Calculated properties

We ran GGA-PBE on Fe4SnSi3 (R3) (+0.5% uniaxial strain along [0001]) and found that its density of states within about 0.2 eV of the Fermi energy is 0.834 states/eV per atom, its spin polarisation of the electronic states near the Fermi level is -74.47 %, its largest atomic spin magnetic moment is 1.522 Bohr magnetons, its ΔE vs. the undeformed cell is 0.199 meV per atom and its σ (uniaxial, tension positive) is 1.191 GPa.
We ran LDA (VWN) on PdAgAl4 (P4/mmm) and found that its density of states within about 0.2 eV of the Fermi energy is 0.331 states/eV per atom.
We ran GGA-PBE on ordered Hf0.25Zr0.75Si0.5Ge0.5 (Pm, monoclinic) (on the lattice of HfTi3Si2Ge2) and found that its density of states within about 0.2 eV of the Fermi energy is 0.206 states/eV per atom.
We ran GGA-PBEsol on ZrWN2 (R-3m, rhombohedral) (on the lattice of ZrTiN2) and found that its density of states within about 0.2 eV of the Fermi energy is 0.434 states/eV per atom and its mean magnitude of the group velocity on the Fermi surface is 6.547 10⁵ m/s.